Formula	Symmetry	Theory	Remark	Result
Y2ZnGeO6	R3, No. 146	r2SCAN+D3(BJ)-ATM	doubtful	harmonic mean of the directional hole effective masses 1.993 m₀
ordered TlHf0.5Zr0.5S2Cl	Pm, No. 6	PBEsol	doubtful	harmonic mean of the directional hole effective masses 0.782 m₀
LaSbS2F2	Pmn21	rVV10	-	harmonic mean of the directional hole effective masses 1.331 m₀
LaAuMgSb2	P3m1	HSE06	doubtful: the gap is so narrow that the bands may be inverted	harmonic mean of the directional hole effective masses 0.100 m₀
ScKTe2	R3m	PBEsol	-	harmonic mean of the directional hole effective masses 0.301 m₀
ordered Rb0.4Li0.6I	C2/m, No. 12	r2SCAN	-	harmonic mean of the directional hole effective masses 1.012 m₀; GH 6.83 GPa; modulus of elasticity (Hill average) 17.38 GPa; frequency of the highest optical mode at Γ in the computed cell 303.4 cm-1; νH 0.273; polycrystalline longitudinal sound velocity 2.423 km s⁻¹
NaAlS2	P-3m1, No. 164	r2SCAN	doubtful	harmonic mean of the directional hole effective masses 0.819 m₀
SrCd2F6	P-31m	vdW-DF3-opt2	-	harmonic mean of the directional hole effective masses 3.424 m₀; GH 18.34 GPa; modulus of elasticity (Hill average) 49.73 GPa; elastic constant C11 97.65 GPa; elastic constant C12 60.82 GPa
ordered RbBaAs0.5Sb0.5	P4mm, No. 99	r2SCAN	doubtful	harmonic mean of the directional hole effective masses 1.257 m₀
CsScSe2	R-3m, No. 166	r2SCAN-L	-	harmonic mean of the directional hole effective masses 0.449 m₀
InSiCN	P3m1, No. 156	r2SCAN	-	harmonic mean of the directional hole effective masses 0.540 m₀
GeSi4C5	I-4	PBEsol	-	harmonic mean of the directional hole effective masses 0.468 m₀; GH 179.4 GPa; modulus of elasticity (Hill average) 420.7 GPa; elastic constant C11 416.5 GPa; elastic constant C12 92.80 GPa
YK2BiSeS3	Pm, No. 6	r2SCAN+rVV10	doubtful	harmonic mean of the directional hole effective masses 0.651 m₀
YLu2TaO7	Cmcm, No. 63	r2SCAN	-	harmonic mean of the directional hole effective masses 1.626 m₀
BaCaSbBr	R-3m	TPSS	doubtful	harmonic mean of the directional hole effective masses 1.744 m₀
ordered Sc0.5Ga0.25Al0.25N	P2/m, No. 10	r2SCAN	-	harmonic mean of the directional hole effective masses 0.580 m₀
LuZrSbO6	P312, No. 149	LDA	doubtful	harmonic mean of the directional hole effective masses 2.156 m₀
Na2In3Br2Cl3	Cm, No. 8	PBEsol	doubtful	harmonic mean of the directional hole effective masses 1.686 m₀
Cu2SiSeTe2	Cmc21, No. 36	PBEsol	doubtful: the gap is so narrow that the bands may be inverted	harmonic mean of the directional hole effective masses 0.469 m₀
AlGaAs2O8	I-4m2	r2SCAN	-	harmonic mean of the directional hole effective masses 1.739 m₀; frequency of the highest optical mode at Γ in the computed cell 943.1 cm-1
Rb5CuSb2	R-3m, No. 166	r2SCAN	-	harmonic mean of the directional hole effective masses 1.287 m₀
ordered Mg0.5Zn0.5Se	R3m, No. 160	optPBE-vdW	-	harmonic mean of the directional hole effective masses 0.321 m₀; GH 20.10 GPa; modulus of elasticity (Hill average) 53.13 GPa; elastic constant C11 81.76 GPa; elastic constant C12 35.62 GPa
Bi2SbAsSe2Te4	Pm, No. 6	TASK	doubtful	harmonic mean of the directional hole effective masses 0.268 m₀
Ca4BiTeSBr	I-4m2, No. 119	r2SCAN	doubtful	harmonic mean of the directional hole effective masses 0.730 m₀